B2 LuPd; HSE06 hybrid DFT (remark: not checked against measurements); total Fermi surface area, summed over both spins 36.4 Å⁻²; vF (Fermi-surface average) 10.0 ×10⁵ m/s; electronic density of states at the Fermi energy, N(EF) 0.459 states/(eV atom)
Au2Be [I4/mmm]; r2SCAN meta-GGA (remark: not checked against measurements); total Fermi surface area, summed over both spins 35.3 Å⁻²; vF (Fermi-surface average) 13.3 ×10⁵ m/s; electronic density of states at the Fermi energy, N(EF) 0.243 states/(eV atom)
Ca [Im-3m]; r²SCAN + spin-orbit coupling (remark: not checked against measurements; the lattice has imaginary phonons at 295 K in one or more functionals); total Fermi surface area, summed over both spins 27.8 Å⁻²; vF (Fermi-surface average) 5.26 ×10⁵ m/s; electronic density of states at the Fermi energy, N(EF) 1.54 states/(eV atom)
L12 ScIr3 [Pm-3m]; TASK (remark: not checked against measurements); total Fermi surface area, summed over both spins 47.6 Å⁻²; vF (Fermi-surface average) 5.61 ×10⁵ m/s; electronic density of states at the Fermi energy, N(EF) 1.08 states/(eV atom)
Li2Pt [P6/mmm]; LAK (remark: not checked against measurements; the lattice has imaginary phonons at 295 K in one or more functionals); total Fermi surface area, summed over both spins 22.7 Å⁻²; vF (Fermi-surface average) 9.61 ×10⁵ m/s; electronic density of states at the Fermi energy, N(EF) 0.215 states/(eV atom)
Li2PtGa [F-43m]; RPBE (remark: not checked against measurements); total Fermi surface area, summed over both spins 33.9 Å⁻²; vF (Fermi-surface average) 9.25 ×10⁵ m/s; electronic density of states at the Fermi energy, N(EF) 0.361 states/(eV atom)
δ-TaN; r²SCAN + spin-orbit coupling (remark: not checked against measurements; the lattice has imaginary phonons at 295 K in one or more functionals); total Fermi surface area, summed over both spins 62.2 Å⁻²; vF (Fermi-surface average) 10.9 ×10⁵ m/s; electronic density of states at the Fermi energy, N(EF) 0.385 states/(eV atom)
ZrCo2Si2 [I4/mmm]; RPBE (remark: not checked against measurements); total Fermi surface area, summed over both spins 24.2 Å⁻²; vF (Fermi-surface average) 4.65 ×10⁵ m/s; electronic density of states at the Fermi energy, N(EF) 0.487 states/(eV atom)
Au2ScAl [Fm-3m]; LAK (remark: not checked against measurements; the lattice has imaginary phonons at 295 K in one or more functionals); total Fermi surface area, summed over both spins 28.9 Å⁻²; vF (Fermi-surface average) 8.45 ×10⁵ m/s; electronic density of states at the Fermi energy, N(EF) 0.438 states/(eV atom)
eta2-CuAl; DFT (PBEsol) (remark: not checked against measurements); total Fermi surface area, summed over both spins 25.4 Å⁻²; vF (Fermi-surface average) 11.2 ×10⁵ m/s; electronic density of states at the Fermi energy, N(EF) 0.203 states/(eV atom)
L12 TaRh3; r²SCAN + spin-orbit coupling (remark: not checked against measurements); total Fermi surface area, summed over both spins 30.2 Å⁻²; vF (Fermi-surface average) 6.39 ×10⁵ m/s; electronic density of states at the Fermi energy, N(EF) 0.464 states/(eV atom)
θ-CuAl2 [I4/mcm]; HSE06 hybrid DFT (remark: not checked against measurements); total Fermi surface area, summed over both spins 39.7 Å⁻²; vF (Fermi-surface average) 13.8 ×10⁵ m/s; electronic density of states at the Fermi energy, N(EF) 0.278 states/(eV atom)
D022 TaPd3 [I4/mmm]; RPBE (remark: not checked against measurements); total Fermi surface area, summed over both spins 19.9 Å⁻²; vF (Fermi-surface average) 5.86 ×10⁵ m/s; electronic density of states at the Fermi energy, N(EF) 0.366 states/(eV atom)
YNi2Si2 [I4/mmm]; r2SCAN meta-GGA (remark: not checked against measurements); total Fermi surface area, summed over both spins 29.6 Å⁻²; vF (Fermi-surface average) 5.45 ×10⁵ m/s; electronic density of states at the Fermi energy, N(EF) 0.626 states/(eV atom)
MgAlSi [Pnma]; TASK (remark: not checked against measurements); total Fermi surface area, summed over both spins 19.4 Å⁻²; vF (Fermi-surface average) 10.3 ×10⁵ m/s; electronic density of states at the Fermi energy, N(EF) 0.221 states/(eV atom)
PdAl [P213]; LAK (remark: not checked against measurements); total Fermi surface area, summed over both spins 16.9 Å⁻²; vF (Fermi-surface average) 6.82 ×10⁵ m/s; electronic density of states at the Fermi energy, N(EF) 0.246 states/(eV atom)
Ir2P [Fm-3m]; DFT (PBEsol) (remark: not checked against measurements; the lattice has imaginary phonons at 295 K in one or more functionals); total Fermi surface area, summed over both spins 33.6 Å⁻²; vF (Fermi-surface average) 11.4 ×10⁵ m/s; electronic density of states at the Fermi energy, N(EF) 0.267 states/(eV atom)
D022 HfGa3 [I4/mmm]; DFT (PBEsol) (remark: not checked against measurements); total Fermi surface area, summed over both spins 20.5 Å⁻²; vF (Fermi-surface average) 8.80 ×10⁵ m/s; electronic density of states at the Fermi energy, N(EF) 0.253 states/(eV atom)
IrO2 [P42/mnm]; r²SCAN + spin-orbit coupling (remark: not checked against measurements); total Fermi surface area, summed over both spins 21.2 Å⁻²; vF (Fermi-surface average) 3.16 ×10⁵ m/s; electronic density of states at the Fermi energy, N(EF) 0.464 states/(eV atom)